Calculated properties

Formula  Case  Method  Remark  Initial-state oxygen 1s core-electron binding energy minus its mean value in the film without defects [eV]  Initial-state O 1s core-level shift (CLS) from the same atom's binding energy in the pristine structure [eV]
am-InGaZnO$_4$  O atom (bonded to 2 In and 1 Ga; 2.81 Å from the defect) at an O vacancy (charge +2; the missing O was bonded to 2 In and 1 Ga; nearest metals Ga at 2.1 Å, In at 2.5 Å, In at 2.5 Å, Ga at 2.6 Å and Ga at 3.3 Å)  r²SCAN  not checked against measurements; a learned potential made the glass; without the cell's charged background, about 0.2 eV higher per unit of positive charge; with the core hole its sign may differ  -0.40  0.16